First-principles data

Ir(111) with no preadsorbed species, band of the antisymmetric C-H stretch of CH3 bonded to Pt (4 modes per cell) at the reacting site after the step Pt(MeCp)Me3 → Pt(MeCp)Me2* + Me*, slab model with a cell area of 1.0 nm²
functional: GGA-PBEsol
remark: other bonds also changed, which the equation doesn't show; the product may have lower forms
mean internuclear distance r of the bonds taking part in the stretch: 1.102 angstrom

SiO<sub>2</sub>(101) (α-cristobalite, 4.9 single silanols/nm²), band of the antisymmetric N-C stretch of CH3 bonded to N (mixed with the rock of CH3 bonded to N; 2 modes per cell) at the reacting site after the step O-SiMe3* + SiH(NMe2)3 → O-SiH(NMe2)2* + SiMe3(NMe2) (earlier: SiMe3(NMe2) binds at O-H and loses NMe2 as HNMe2), slab model with a cell area of 1.6 nm²
functional: r2SCAN+rVV10
remark: the product may have lower forms
mean internuclear distance r of the bonds taking part in the stretch: 1.457 angstrom
axial component of the bond's Cartesian interatomic force constant: 20.5 eV/Å²
contribution of the assigned motion to the band: 66 %